Computed values

Task: estimate the r²SCAN+rVV10//rev-vdW-DF2 result for NBN(a) → BN(a) + N(a) on the Mo(321) facet (remark: the same calculation in rev-vdW-DF2 missed its lab check).
Answer: activation energy from the adsorbed reactant 0.96 eV

Q: What does r²SCAN+rVV10//rev-vdW-DF2 give for Ru–CH3C(CH2)CC(CH2)CH3 bond cleavage in adsorbed Ru(CH3C(CH2)CC(CH2)CH3) on Ru(10-11), with both fragments staying adsorbed (remark: the same calculation in rev-vdW-DF2 missed its lab check; only an estimate, as no saddle converged)?
A: The activation energy from the adsorbed reactant is 0.69 eV.

Q: What does r²SCAN+rVV10//rev-vdW-DF2 give for CH3C(O)2CHC(CH3)O(a) → CH3C(O)2CHC(CH2)O(a) + H(a) on the Rh(211) facet (remark: the same calculation in rev-vdW-DF2 missed its lab check; the slab's lower magnetic state isn't used)?
A: The activation energy from the adsorbed reactant is 0.28 eV.